When the Zn2Au5(100) surface in C2/c (12.7 Å film) is calculated with PBEsol, the density of states N(E) averaged over approximately E_F ± 0.2 eV is 0.338 states/eV per atom. When gold incorporated on the silicon sublattice (Au_{Si}) in Heusler Co2MnSi in Fm-3m (12.5% Au) is calculated with MS1, the density of states N(E) averaged over approximately E_F ± 0.4 eV is 0.398 states/eV per atom, the DOS spin polarization near E_F is 51.19 %, the total magnetic moment per cell is 37.21 μ_B and the maximum atom-resolved spin moment is 3.081 μ_B. When Cd substituting for Ga in MgGa2SnAs4 in I-42m (1 in 10) is calculated with SCAN (remark: doubtful: it includes the strain energy of another functional's geometry), the ΔE_sub is 0.93 eV. We ran rSCAN on BeCd4MgS3Te3 in Cm (remark: doubtful: it includes the strain energy of another functional's geometry) and found that its formation energy from the elements is -0.77 eV/atom.